Calculated properties

[optB88-vdW//rev-vdW-DF2] reaction Ru(cymene)(chd)* → Ru(cyclo[CH2CHCHCHCHCH])(cymene)* + H* on Ru(10-15) precovered with 11.8 H per nm², 1.69 nm² cell, chd: 1,3-cyclohexadiene, cymene: p-cymene (remark: the same calculation in rev-vdW-DF2 missed its lab check on clean surfaces' barriers; an adsorbate's ring lies on the surface, and has nearly left its metal; an adsorbed state may be short-lived; it may split as it lands; no saddle, as the path falls straight to the products): ΔE_max of the proposed path vs. adsorbed reactant = 0.17 eV